First-principles data

At the transition-state theory on optB88-vdW//r2SCAN+rVV10 level, the reaction O-H* + RuCp2 → O-Ru(C5H5)* + CpH (RuCp2 = bis(cyclopentadienyl)ruthenium) at a full inhibitor layer of butylphosphonic acid (bound by BuPO3H2 + OH* → PC4H10O3* + H2O; 3.4 per nm²) on amorphous SiO2 with 4.1 OH per nm² (1.45 nm² cell, gas at 10 Pa) (remark: not checked against measurements; a structure isn't fully relaxed; from a constrained structure, not a true saddle; one patch of a glass that a learned potential made; the final products' energy is unknown; the slab has a lower form; with estimated vibrations) shows a base-10 logarithm of the per-site net rate in s⁻¹ at 150 °C, assuming no competing reactions of -69.0, a base-10 logarithm of the per-site net rate in s⁻¹ at 250 °C, assuming no competing reactions of -55.9 and a base-10 logarithm of the per-site net rate in s⁻¹ at 350 °C, assuming no competing reactions of -47.1.

At the PBEsol + non-self-consistent spin-orbit coupling on rescaled r2SCAN geometries level, a suspended 1.24 nm diameter [110]-oriented nanowire of tetragonal TaP (I41md, no. 109) (wire stoichiometry Ta18P18, 36 atoms in the 1D unit cell, temperature 300 K, axial current flow) (remark: not checked against measurements; partly reconstructed from the ideal cut; the k-mesh may miscount a channel) shows a Sharvin conductance at a Fermi-level offset of -0.2 eV of 4.83 G₀, a Sharvin conductance at a Fermi-level offset of -0.1 eV of 4.33 G₀, a Sharvin conductance at a Fermi-level offset of +0.1 eV of 3.71 G₀ and a Sharvin conductance at a Fermi-level offset of +0.2 eV of 3.40 G₀.

At the r²SCAN level, polar orthorhombic (Pca21) Hf0.5Zr0.5O2 with Nb on 6.25% of the cation sites and N on 3.12% of the anion sites (stress-free, one quasi-random Hf15Zr15Nb2O62N2 cell) (remark: not checked against measurements) shows an a lattice parameter of 5.268 angstrom, a lattice parameter b of 5.041 angstrom and a lattice constant c of 5.077 angstrom.

According to LAK on r2SCAN geometries, a Zn atom (neighbours O at 1.84, 1.88 and 2.01 Å; nearest metal Ga at 3.13 Å; 2.01 Å from the defect) at an O vacancy (charge +1; the missing O was bonded to 1 In, 1 Ga and 1 Zn; nearest metals In at 2.0 Å, Zn at 2.0 Å, Ga at 2.6 Å, Ga at 3.2 Å and In at 3.8 Å) in amorphous phase of InGaZnO4 (3 K/ps quench) (remark: not checked against measurements; a learned potential made the glass; it may ionize in a larger cell; the isotropic part lacks core polarization; this form is never the stable one in HSE06) has an A_iso(⁶⁷Zn) of 32.4 MHz, a smallest-magnitude principal value of the ⁶⁷Zn hyperfine tensor of 28.4 MHz, an intermediate-magnitude ⁶⁷Zn A-tensor principal component of 31.4 MHz and a principal ⁶⁷Zn HFCC (largest in magnitude) of 37.5 MHz.

At the r²SCAN level, a freestanding 0.68-nm-thick (110)-oriented thin film of tetragonal MoSi2 (I4/mmm, no. 139) (3 atomic planes, ordered array of 5.6 O adatoms per nm² on the upper surface) shows a density of states at the Fermi energy per conductor atom of 0.368 states/(eV atom).

At the RPBE ΔSCF on r2SCAN+rVV10 geometries level, an F atom (bonded to 3 Mo of the surface; one of 2 alike) of reacted MoF6 (split into F4Mo (on Mo and O) and 2 × F (on Mo)) on (110) surface of molybdenum with a 2×1 superstructure of oxygen in threefold hollows at half-monolayer coverage (adsorbate coverage of 0.89 per nm²) (remark: not checked against measurements; other products may be lower) shows a ΔBE(F 1s) vs. F bonded to Mo in MoF6(g) (adsorbate-free surface work function Φ added) of -3.47 eV.

According to ωB97M-V/SMD//B3LYP-D4, the third transition state in the aqueous cleavage of the B-O bond of B(OH)2-OSi(OH)3 (a cluster model of borosilicate glass) by acid hydrolysis with H3O⁺ (1 further explicit water, etchant at 1 mol/L, associative path; at this point: B-O breaks and H transfer) has a Wiberg bond index of the B–O bond to the leaving group of 0.37, an IAO charge on the central B atom of 0.95 e and a q_IAO(leaving O) of -0.77 e.

At the ωB97M-V//ωB97X-D3(BJ) level, the gas-phase dissociation AlH2(OSiMe3)⁻ → AlH(OSiMe3) + H⁻ (remark: not checked against measurements) shows a reaction energy for dissociation at 0 K of 2.99 eV.

At the HSE level, Rh-for-Mo substitution in a freestanding 2H-phase MoSe2 monolayer (remark: such values missed their lab check) shows a (2+/+) level relative to the valence band maximum of -0.21 eV, a (2+/+) level's depth below the conduction band minimum of 2.19 eV, a defect level ε(+2/+1) with respect to the vacuum level of -5.94 eV, a (+/0) level relative to the valence band maximum of 0.65 eV, a donor ionization energy (+/0) of 1.33 eV and a defect level ε(+1/0) with respect to the vacuum level of -5.07 eV.

At the HSE06+rVV10 on r2SCAN+rVV10 geometries level, single Zn atom on freestanding pristine monolayer HfSe2 in the 1T phase (remark: the same calculation in r2SCAN+rVV10 missed its lab check; may not be converged) shows an ETS (through-sheet penetration, free atom = 0) of 2.60 eV.

According to r2SCAN+rVV10 on rev-vdW-DF2 geometries, an ordered monolayer of the phosphonic acid C11H25O4P (R-PO(OH)2 → RPO3H* + ½ H2, R = 11-hydroxyundecyl) on bare W(110) (4.72 molecules per nm², 1 per cell) (remark: not checked against measurements) has a ΔE_rxn per molecule (vs uncoated surface + gas, negative if favourable) of -4.02 eV and a substrate workfunction (WF) before SAM deposition of 5.02 eV.

According to r²SCAN, an In atom (with a share of the trapped electrons; neighbours O at 2.17, 2.19, 2.22 and 2.29 Å; nearest metal In at 2.97 Å; 3.59 Å from the defect) at interstitial H (charge -1; as a hydroxyl; nearest metals In at 2.4 Å, In at 2.6 Å, In at 2.7 Å, In at 2.8 Å and Ga at 3.1 Å) in non-crystalline In-Ga oxide of metal composition In:Ga = 2:1 (remark: a learned potential made the glass; metals trap two of the electrons, and in HSE06 such forms are almost never as stable as charge +1) has a sphere-projected s population difference for the same atom (defective minus defect-free) of 0.13.

According to RPBE on r2SCAN geometries, O interstitial at the (10-12) CTB in hexagonal Ru (P63/mmc, no. 194) (remark: not checked against measurements; may be too low, as whole planes slid) has an E_seg at the most favorable fault site, negative for attraction to the fault of -1.117 eV.

According to r²SCAN, Li migration by the vacancy mechanism in TiN (Fm-3m) (on Ti's site, paired with a vacancy of Ti) (remark: not checked against measurements) has a binding energy of the solute–vacancy pair (positive values mean binding) of -0.06 eV.

At the r²SCAN level, wurtzite AlN with 16.7% Mg and 16.7% Hf on the cation sublattice (cell and ions relaxed to zero stress, single Al32Mg8Hf8N48 SQS cell) (remark: the same calculation in r2SCAN+rVV10 missed its lab check) shows a squared thickness-mode coupling factor k_t² of 17.4 %.

At the CCSD(T)//ωB97X-D3(BJ) level, the gas-phase electron–GeH2(NH2)2 collision process yielding the GeH(NH2)2⁺ fragment ion, a neutral H atom and 2 free electrons (remark: not checked against measurements) shows a thermochemical reaction threshold ΔE(0 K) of 9.74 eV.

At the ωB97M-V//PBE0-D3(BJ) level, the gas-phase reaction Mo(NtBu)2(OiPr)2 → Mo(NtBu)2H(OiPr) + Me2CO (remark: not checked against measurements) shows a ΔH‡_298K for a single step of 139.8 kJ/mol, a ΔG‡ (298 K, 1 bar), one step of 139 kJ/mol, a ΔG‡ (500 K, 1 bar), one step of 138 kJ/mol and a ΔG‡ (700 K, 1 bar), one step of 136 kJ/mol.

At the transition-state theory on rev-vdW-DF2//r2SCAN+rVV10 (no better than guessing on published processes) level, the initial uptake of MoCl5 after the inhibitor acetylacetone (enol) (100 Pa; a layer with a one-molecule gap in each cell wherever it stays) on bare Mo(110) versus β-Si3N4(0001) with 6.0 OH and 6.0 NH per nm² (precursor at 10 Pa) (remark: this method missed its lab check on sticking probabilities; first steps on ideal surfaces, not a film's selectivity; the slab has a lower form; this approach missed its lab check on selectivity; uptake on Mo(110) may be too high; uptake on hydroxylated Si3N4 may be too high) shows a log₁₀(r(Mo(110))/r(hydroxylated Si3N4)), T = 250 °C of 6.5 and a log₁₀(r(Mo(110))/r(hydroxylated Si3N4)), T = 400 °C of 6.0.

According to DFT-LDA, indium-doped wurtzite AlN (33.3% of cation sites) ((0001) film, biaxial strain ε = -1%, one quasi-random cation arrangement in an Al32In16N48 cell) (remark: the same calculation in r2SCAN+rVV10 missed its lab check) has an optical dielectric constant normal to the c-axis of 5.29 and an ε∞,∥ of 5.58.

At the rev-vdW-DF2 level, the surface reaction Al(CH3)2Cl2(ads) + Rh(CO)2(ads) → Rh(CH3)(CO)2(ads) + Al(CH3)Cl2(ads) on Al/Rh-terminated RhAl(110) (remark: the saddle is only one stage's, and another may be higher; DFT didn't follow the whole path; the saddle is mainly another motion than the bond's breaking) shows a breaking Al-C bond distance at the TS of 2.33 angstrom, a d(C–Rh) at the transition state for the incipient bond of 2.14 angstrom, a magnitude of the imaginary frequency at the transition state in the rigid-slab approximation of 63 cm^-1, a q_Bader(ads) at the TS of -1.36 e and a ZPE correction to the forward barrier of 0.03 eV.

At the GGA-PBEsol level, a 4-atom Mo cluster on bare RuAl(110) (lowest heaped or upright form) shows a shortest Mo-Mo internuclear distance in the cluster of 2.28 angstrom, a nearest-neighbour distance to surface Ru of 2.41 angstrom, a qB(cluster) of 0.07 e, a cluster-projected net spin moment, Hirshfeld scheme of 0.0 μB and an adhesion energy relative to the free cluster frozen in its supported geometry (positive = bound) of 12.12 eV.

According to ωB97M-V/SMD//B3LYP-D4, the aqueous cleavage of the Si-H bond of SiH(SiH3)2-H (a cluster model of silicon) by water (1 further explicit water, in pure water, direct path with no adduct) (remark: this method missed its lab check) has a gas-phase electronic contribution to the activation free energy at 25 °C of 134.3 kJ/mol, a contribution of implicit solvation to the free energy of activation at 25 °C of -7.8 kJ/mol, a contribution of the zero-point energy change to the free energy of activation at 25 °C of -1.7 kJ/mol, a thermal correction to ΔH‡ at 25 °C (ZPE not included) of -5.2 kJ/mol and an entropic contribution (−TΔS‡) to the Gibbs free energy of activation at 25 °C of 44.8 kJ/mol.

According to harmonic transition-state theory on r2SCAN+rVV10//rev-vdW-DF2, SiClI* → SiI* + Cl* on Co/Si-terminated CoSi(100) (remark: the same calculation in rev-vdW-DF2 missed its lab check on barriers; the slab's lower magnetic state isn't used) has a log10 of the rate constant of the forward reaction in s⁻¹ at 200 °C of 9.4, a log10 of the rate constant of the forward reaction in s⁻¹ at 300 °C of 10.0, a log10 of the rate constant of the forward reaction in s⁻¹ at 400 °C of 10.3 and a log10 of the reverse rate constant in s⁻¹ at 300 °C, per site at unit coverages of 9.4.

At the r2SCAN+rVV10+SOC level, ruthenium ad-atom on a single freestanding sheet of 2H-phase WS2 (remark: such values missed their lab check) shows a (+/0) level relative to the valence band maximum of 0.29 eV, a donor ionization energy (+/0) of 1.42 eV, a defect level ε(+1/0) with respect to the vacuum level of -5.44 eV, an acceptor ionization energy (0/-) of 1.55 eV, a (0/-) level's depth below the conduction band minimum of 0.16 eV and a defect level ε(0/-1) with respect to the vacuum level of -4.18 eV.

According to HSE06 ΔSCF on r2SCAN geometries, the zirconium–carbon complex (Zr_Hf–C_O) in monoclinic HfO2 (charge -2, on the O site with 4 Hf at 2.14 to 2.25 Å, atom: Hf with 6 O at 2.08 to 2.31 Å and 1 C at 2.10 Å, 2.1 Å from the defect) (remark: such values missed their lab check, which had only other elements; the frozen core may make Hf's shifts 10 to 20% too large) has a Hf 4f core-level binding energy shift from the defect-free crystal of -1.48 eV.

According to r2SCAN+rVV10 on rescaled rev-vdW-DF2 geometries, a single I-for-Si substitution 3.1 Å beneath the terminating Ni layer of δ-Ni2Si(100) (indices refer to a cell with b < a < c) (remark: the same calculation in rev-vdW-DF2 missed its lab check on pure metals; the clean slab may be magnetic; metastable, as a structure with a displaced host atom lies lower) has a substitutional formation energy E_f (μ_I from gaseous HI minus 1/2 H2, μ_Si from bulk solid Si) of 4.32 eV.

At the r2SCAN-D4//ωB97X-D3(BJ) level, the gas-phase ion-pair formation e⁻ + SnH2(CF3) → SnH2⁺ (as loosely held pieces) + CF3⁻ + e⁻ (remark: not checked against measurements) shows a thermochemical reaction threshold ΔE(0 K) of 7.96 eV.

According to ωB97M-V/SMD//B3LYP-D4, the intermediate in the aqueous cleavage of the Ge-Si bond of GeH2(OH)-SiH3 (a cluster model of SiGe) by HF2⁻ (3 further explicit waters, etchant at 1 mol/L, direct path with no adduct; at this point: with the bond broken and a new group on the center) has an IAO charge on the central Ge atom of 1.24 e, a q_IAO(leaving Si) of -0.28 e and a Ge-F Wiberg bond order (new bond) of 0.57.

According to r2SCAN+rVV10, P21/c HfO2 with 3.12% of the cations replaced by Ca, charge-balanced by O vacancies at 1.56% site concentration (polar-phase (111) in-plane lattice, ε∥ = -2%, this phase in its lowest-energy epitaxial orientation, single quasirandom Hf31CaO63 supercell) (remark: not checked against measurements; the monoclinic phase is strongly distorted) has an orientationally averaged static dielectric constant, clamped cell of 20.4, an εzz(0) at fixed strain, z along the film normal, long axis ≈55° and twofold axis ≈55° from z, z within its acute angle of 19.7, a tr(ε∞)/3 of 4.52, a minimum principal static dielectric constant (clamped, constant strain) of 15.0, an intermediate principal component of the static permittivity tensor (clamped) of 19.9 and a largest principal static dielectric constant at fixed strain of 26.4.

According to r2SCAN+rVV10, B3-type AlN with cation-site occupancies of 12.5% Ca and 12.5% Ti (cell and ions relaxed to zero stress, single Al36Ca6Ti6N48 SQS cell) (remark: not checked against measurements) has a total energy relative to the wurtzite structure of 60.0 meV per formula unit.

At the PBEsol ΔSCF on r2SCAN+rVV10 geometries level, a Si atom (bonded to 3 Cl and Si; one of 2 alike) of gaseous hexachlorodisilane (Si2Cl6) (isolated gas-phase molecule) shows a Si 2p3/2 XPS binding energy on the vacuum scale with single-line experimental calibration of 109.05 eV and an EB(Si 2p3/2) − EB(Si 2p3/2 of Si bonded to 4 H in gas-phase SiH4) of 1.95 eV.

According to RPBE on r2SCAN geometries, Na migration by the vacancy mechanism in Ir (Fm-3m) (on Ir's site, paired with a vacancy of Ir) (remark: not checked against measurements) has a 3D migration barrier of 2.30 eV, an energy of the highest solute–vacancy exchange transition state above the lowest-energy solute–vacancy pair of 0.57 eV and a binding energy of the solute–vacancy pair (positive values mean binding) of 0.06 eV.